According to HSE, Ag1 Cs1 K1 Sb1 (P21/m) (-3.6% biaxial strain in the (001) plane) has a lattice constant a of 6.362 Å, a lattice parameter b of 6.258 Å, a c-axis length of 7.904 Å, a mass per unit volume of 4.408 g/cc, an average nearest-neighbor distance ⟨d_NN⟩ of 3.184 Å and a shortest center-to-vertex distance in the Cs coordination polyhedron of 3.742 Å.
At the r²SCAN level, Si1 V2 (I4/mcm) (remark: without LO-TO splitting) shows an ω_max(Γ) of 526 cm⁻¹.
According to r²SCAN, Al4 Ir1 Pd3 (P4/mmm) has a calculated bandgap of 0.00 eV.
At the r2SCAN+D3(BJ) level, Ca1 Mg1 O6 W1 Zn1 (R3) (remark: doubtful) shows a hole effective mass (harmonic mean over directions) of 3.313 m0.
At the r2SCAN+rVV10 level, Cd3Zn2Te5 (R3m) shows a volume per atom of 31.9 Å3/atom.
At the AM05 level, Cu2 Ga3 La1 (P6/mmm) (-0.8% biaxial strain in the (10-10) plane) shows a volume per atom of 16.7 Å3/atom.
At the r²SCAN level, C2 Hf4 In1 P1 (P-6m2) shows a minimum optical phonon frequency ω_min at the Γ point (imaginary modes negative) of 66.67 cm⁻¹.
According to TM, Ni1 O2 Pd1 (R-3m) has a density of states within about 0.2 eV of the Fermi energy of 0.629 states/eV per atom and a Fermi-surface average of v_F of 2.968 10⁵ m/s.